DFT results

PBEsol+SOC run on zinc-blende ZnSe, +4.5% strain applied along the [110] axis finished: theoretical Eg (direct) = 0.886 eV; vs experimental value: unstrained ZnSe (F-43m): band gap = 2.67 eV (300 K, direct)
HSE06 run on AlBN2 (Pmc21), (001) plane strained biaxially by -1% finished: theoretical Eg (direct) = 6.224 eV